Simulation summary

| Formula | Space group | Method | Result |
|---|---|---|---|
| orthopyroxene zinc metasilicate | - | DFT-r2SCAN | F_vib(50 K) 85 meV/atom; F_vib(100 K) 84 meV/atom; F_vib(200 K) 76 meV/atom; F_vib(298 K) 62 meV/atom; F_vib(600 K) -15 meV/atom; F_vib(1000 K) -168 meV/atom |
| Li2FeSiO4 | Pmn21 | r2SCAN+U | mean Li on-site force constant 82 N/m; mean Fe on-site force constant 177 N/m; mean Si on-site force constant 722 N/m; mean O on-site force constant 281 N/m |